{"compound": "bismuth", "system": "(11-20) film, about 9 Å thick, with Sn for the outermost Bi", "method": "PBE", "workfunction [eV]": 4.2}
{"compound": "HfReSi", "space_group": "P-62m", "system": "(10-10) surface plane, 12.0 Å film", "method": "optB88-vdW", "workfunction [eV]": 4.5}
{"compound": "PdPtSTe", "space_group": "R3m", "system": "sheet, 2 layers", "method": "r²SCAN+D3(BJ)", "remark": "doubtful", "workfunction [eV]": 5.7}
{"compound": "AgInSn", "space_group": "Cm", "system": "(010) surface, 10.6 Å film", "method": "PBE", "workfunction [eV]": 4.0}
{"compound": "InGaAlSb₃", "space_group": "Imm2", "system": "(010) surface plane, 6.7 Å film", "method": "PBE+D3(BJ)", "remark": "doubtful", "workfunction [eV]": 4.6}
{"compound": "γ-MoC", "space_group": "P-6m2", "system": "(11-20) surface, 4.3 Å film", "lab value": "MoC (phase not stated): work function = 3.8 eV", "method": "PBEsol", "workfunction [eV]": 4.3}
{"compound": "VSnS₃Se", "space_group": "Cm", "system": "sheet, 1 layer", "method": "LDA", "remark": "doubtful", "workfunction [eV]": 5.8}
{"compound": "WMoS2Se2", "system": "Cl substituting for Se in a sheet, under +2.25% of biaxial strain in its plane, 12.5% Cl", "method": "PBEsol", "remark": "doubtful", "workfunction [eV]": 4.1}
{"compound": "FeCu4Al5", "space_group": "P4/mmm", "system": "(101) surface, 8.6 Å film", "method": "r²SCAN", "remark": "doubtful", "workfunction [eV]": 4.5}
{"compound": "CsRb", "system": "(010) film, about 13 Å thick (on the ordered crystal's own axes), with Ba for the outermost Cs", "method": "PBE+D3(BJ)", "workfunction [eV]": 2.4}
{"compound": "C14 YOs2", "space_group": "P63/mmc", "system": "(10-10) surface, 4.5 Å film", "method": "vdW-DF", "workfunction [eV]": 2.5}
{"compound": "dhcp palladium", "space_group": "P6₃/mmc", "system": "(0001) surface plane, 15.8 Å film", "lab value": "Pd (Fm-3m): work function = 5.12 eV (given as minus the chemical potential of the bulk metal)", "method": "r²SCAN", "workfunction [eV]": 5.2}